Simulation summary

Formula	Symmetry	Case	Theory	Remark	Surface energy σ [J m⁻²]
Cs2CuAuCl6	I4/mmm	(100) surface, 14.2 Å film	MS0	doubtful: it includes the strain energy of another functional's geometry	0.12
ordered Ga0.25Al0.75As0.25Sb0.75	P3m1	(11-20) surface, 6.4 Å film	GGA-PBEsol	-	0.56
PtAu5	Cmmm	(010) surface, 11.9 Å film	GGA-PBEsol	-	1.26
SrZn2In	R3m	(11-20) surface, 4.4 Å film	r²SCAN	-	0.75
WPd2	Immm	(100) surface, 4.1 Å film	HSE	doubtful: it includes the strain energy of another functional's geometry	2.43
Sc4AgCu	P4/mmm	(110) surface, 6.9 Å film	r²SCAN	-	1.24
ordered AlP0.2Sb0.8	R3m	(11-20) surface, 8.5 Å film	PET-OMAD-S+D3(BJ) (machine-learned potential)	-	0.82
La3GeS2	P-3m1	(11-20) surface, 4.2 Å film	r²SCAN	-	1.01
PtTe5	P2/m	(100) surface, 20.4 Å film	HSE	doubtful: it includes the strain energy of another functional's geometry	0.25
W2Mo	Cmcm	(001) surface, 6.7 Å film	PET-OMat-S (machine-learned potential)	-	3.10
NiFe	I4_1/amd	(101) surface, 12.5 Å film	HSE	doubtful: it includes the strain energy of another functional's geometry	2.15
ScTi2N3	Immm	(010) surface, 4.3 Å film	PET-MAD-S 1.6 (machine-learned potential)	-	1.55